Computed values

1. CH3NC(CH2)O adsorbed on Ru(10-11): rev-vdW-DF2 net Bader charge of the adsorbate -0.83 e, Δφ on adsorption at 0.93 nm² per adsorbate -0.55 eV, highest harmonic wavenumber of the adsorbate 3060 cm⁻¹
2. Mo(CO)6 on Si(111) terminated by one H atom per surface Si atom, molecularly adsorbed at 0.87 per nm²: r2SCAN+rVV10 net Bader charge of the adsorbate -0.03 e, adsorbate-induced shift of the vacuum level -0.03 eV